DFT results

the reaction Ir(C2H4)2(acac)* → Ir(C2H4)2* + acac* on Ir(111), acac: acetylacetonate; RPBE//rev-vdW-DF2 (remark: it probably has a faster way to split; DFT didn't follow the whole path; the reactant is unbound in this method, so this means little); activation energy from the adsorbed reactant: 0.32 eV
elementary step cyclo[CH(SiH₂)CHCHCHCH]* → cyclo[CH(SiH)CHCHCHCH]* + H* over Si-terminated MoSi₂(112) (tetragonal phase); r2SCAN+rVV10//rev-vdW-DF2 (remark: the same calculation in rev-vdW-DF2 missed its lab check; the surface itself rearranges; the saddle has no imaginary mode on a rigid slab); activation energy from the adsorbed reactant: 0.58 eV
the reaction RuO(dmbd)* → Ru(dmbd)* + O* on Ru(10-11), dmbd: 2,3-dimethylbutadiene; r2SCAN+rVV10//rev-vdW-DF2 (remark: the same calculation in rev-vdW-DF2 missed its lab check; the barrier may be far too high, as the path may not begin at the reactant's lowest pose); activation energy from the adsorbed reactant: 0.49 eV
N2H4(ads) → NH2NH(ads) + H(ads) on Mo(110) at a F precoverage of 7.1 nm⁻², slab cell with a surface area of 1.12 nm²; optB88-vdW//rev-vdW-DF2 (remark: the same calculation in rev-vdW-DF2 missed its lab check on clean surfaces' barriers; the layer rearranges into a higher form than its reference, and a lower one may exist); activation energy from the adsorbed reactant: 0.98 eV; E_a of the reverse step, with the products adsorbed apart as the reference: 1.57 eV; change in apparent activation energy relative to the clean surface, both measured from the gas phase: 0.24 eV
Rh(C₂H₄)Cl₂* → RhCl₂* + C₂H₄* on Rh(111); r2SCAN+rVV10//rev-vdW-DF2 (remark: the same calculation in rev-vdW-DF2 missed its lab check; the slab's lower magnetic state isn't used); activation energy from the adsorbed reactant: 0.41 eV
the reaction C2H5* → C2H4* + H* on Co(0001); rev-vdW-DF2 (remark: this method missed its lab check); activation energy from the adsorbed reactant: 0.17 eV
elementary step HN(CH₃)₂* → N(CH₃)₂* + H* at the Al/Rh-terminated (110) surface of RhAl; rev-vdW-DF2 (remark: this method missed its lab check); activation energy from the adsorbed reactant: 0.99 eV; saddle-point energy with respect to the gaseous reactant: -0.12 eV
the reaction CHC(CF2)O* → CHC(CF)O* + F* on Cu(111); RPBE//rev-vdW-DF2; activation energy from the adsorbed reactant: 0.67 eV
the reaction HCl* → Cl* + H* on Si-terminated C54-TiSi2(111); rev-vdW-DF2 (remark: this method missed its lab check); activation energy from the adsorbed reactant: 0.09 eV; saddle-point energy with respect to the gaseous reactant: -0.14 eV
reaction AlH(N(CH3)2)2* → Al(N(CH3)2)2* + H* on Al/Sc-terminated Al3Sc(111); r2SCAN+rVV10//rev-vdW-DF2 (remark: the same calculation in rev-vdW-DF2 missed its lab check); activation energy from the adsorbed reactant: 0.32 eV; saddle-point energy with respect to the gaseous reactant: -1.92 eV
the reaction CH3CH(CH3)CH3* → CH3CH(CH2)CH3* + H* on Al-terminated RuAl(100); optB88-vdW//rev-vdW-DF2 (remark: the same calculation in rev-vdW-DF2 missed its lab check); activation energy from the adsorbed reactant: 1.54 eV; saddle-point energy with respect to the gaseous reactant: 1.09 eV
SiI₂CH₂CHCH₂* -> SiICH₂CHCH₂* + I* on δ-Ni₂Si(100) with Ni termination, in the b < a < c setting; RPBE//rev-vdW-DF2; activation energy from the adsorbed reactant: 0.02 eV
SiHF* → SiF* + H* on the Si-terminated NiSi₂(111) surface; rev-vdW-DF2 (remark: this method missed its lab check); activation energy from the adsorbed reactant: 0.42 eV
the reaction H2* → 2 H* on Al-terminated Al3Ti(110); rev-vdW-DF2 (remark: this method missed its lab check; DFT didn't follow the whole path); activation energy from the adsorbed reactant: 0.45 eV; saddle-point energy with respect to the gaseous reactant: 0.40 eV
CH₃N(CH₂)CH₂CH(CH₃)O* → CH₃N(CH)CH₂CH(CH₃)O* + H* on Ni(111); RPBE//rev-vdW-DF2; activation energy from the adsorbed reactant: 0.72 eV
the reaction Ta(NH)I4* → Ta(HI)NI3* on N-terminated ε-TaN(10-11); rev-vdW-DF2 (remark: this method missed its lab check; probably too high; only an estimate, as no saddle converged; the top lies below the separated reactants or products); activation energy from the adsorbed reactant: 1.59 eV
Al(N(CH₃)₂)(acac)* → Al(N(CH₃)₂)* + acac* on Al/Ir-terminated IrAl(110), acac: acetylacetonate; optB88-vdW//rev-vdW-DF2 (remark: the same calculation in rev-vdW-DF2 missed its lab check; the saddle has no imaginary mode on a rigid slab; the surface itself rearranges; a much lower path may exist; DFT didn't follow the whole path); activation energy from the adsorbed reactant: 1.70 eV
elementary step CH₃CCH₃* → CH₃CCH₂* + H* at the N/Ti-terminated (100) surface of TiN; rev-vdW-DF2 (remark: this method missed its lab check); activation energy from the adsorbed reactant: 1.14 eV
SiCl₂CH₃* → SiClCH₃* + Cl* on W(110); optB88-vdW//rev-vdW-DF2 (remark: the same calculation in rev-vdW-DF2 missed its lab check; further bonds break past the saddle); activation energy from the adsorbed reactant: 0.07 eV
formation of MoO₂Br₂* and NH₃* from MoO₂(NH₃)Br₂* on the Mo/N-terminated (001) facet of β-phase Mo₂N; rev-vdW-DF2 (remark: this method missed its lab check); activation energy from the adsorbed reactant: 0.88 eV
CH₃CCHCCH₂_ad → CH₂CCHCCH₂_ad + H_ad on the (010) facet of ScSi terminated by both Sc and Si (axis lengths c < a < b); rev-vdW-DF2 (remark: this method missed its lab check); activation energy from the adsorbed reactant: 1.08 eV
the reaction CNH* → NH* + C* on Ni/Si-terminated NiSi(111); rev-vdW-DF2 (remark: this method missed its lab check); activation energy from the adsorbed reactant: 1.42 eV
CO* dissociation to C* and O* on Al₃Ta(110) terminated by Al; RPBE//rev-vdW-DF2; activation energy from the adsorbed reactant: 1.10 eV; saddle-point energy with respect to the gaseous reactant: 0.59 eV